DFT results

A silicon-on-boron substitution next to a vacant nitrogen site in hexagonal BN (at the experimental lattice parameters, charge state -2) was studied in r2SCAN (remark: such values missed their lab check), where its initial-state N 1s BE shift vs. pristine bulk (one atom, 1.9 Å from defect center) equals -2.60 eV, its initial-state N 1s BE shift vs. pristine bulk (one atom, 2.0 Å from defect center) equals -2.70 eV, its N 1s core-electron binding energy shift ΔCEBE referenced to defect-free bulk (initial-state model, mean of 2 atoms at a distance of 2.8 Å from the defect centre) equals -2.21 eV, its initial-state N 1s BE shift vs. pristine bulk (one atom, 2.9 Å from defect center) equals -2.15 eV, its N 1s core-electron binding energy shift ΔCEBE referenced to defect-free bulk (initial-state model, mean of 2 atoms at a distance of 3.1 Å from the defect centre) equals -1.56 eV and its initial-state N 1s BE shift vs. pristine bulk (one atom, 3.2 Å from defect center) equals -2.10 eV.